Q: What does HSE06 give for a neutral vacant Ca site (Va_{Ca}) (9-fold site) in orthorhombic Ca5Si2Bi in Fmmm (32-site supercell)?
A: The density of states within about 0.4 eV of the Fermi energy is 0.193 states/eV per atom.

Q: What does r2SCAN+SOC give for a Sn substitutional on In (Sn_{In}) (site 1 of 4) in monoclinic AlGaIn4Sb6 in C2 (dopant: Sn, 25%)?
A: The density of states within about 0.4 eV of the Fermi energy is 0.389 states/eV per atom.

Q: What does HSE06 give for a neutral vacant Ru site (Va_{Ru}) (next to 2 Rh and 10 Ru) in rhombohedral RhRu5 in R32 (24-site supercell)?
A: The density of states within about 0.4 eV of the Fermi energy is 0.759 states/eV per atom.

Q: What does r2SCAN give for orthorhombic Al4Co4RuSi in Amm2?
A: The density of states within about 0.4 eV of the Fermi energy is 0.361 states/eV per atom.

Task: estimate the LDA result for a neutral vacant Ag site (Va_{Ag}) (site 2 of 4) in monoclinic Cu3Ag5 in Cm (32-site supercell).
Answer: density of states within about 0.4 eV of the Fermi energy 0.287 states/eV per atom

Task: estimate the OFR2 result for Hf substituting for Ca in Ca2Ni3GaSi4 in P-4m2 (1 in 8).
Answer: density of states within about 0.4 eV of the Fermi energy 0.373 states/eV per atom

Task: estimate the PBEsol result for a Sr substitutional on Ca (Sr_{Ca}) in monoclinic ZnRuCa in C2/m (on 1 of 12 sublattice sites).
Answer: density of states within about 0.4 eV of the Fermi energy 0.619 states/eV per atom

Q: What does PBEsol give for Ti4NbCN4 in R-3m?
A: The density of states within about 0.4 eV of the Fermi energy is 0.382 states/eV per atom.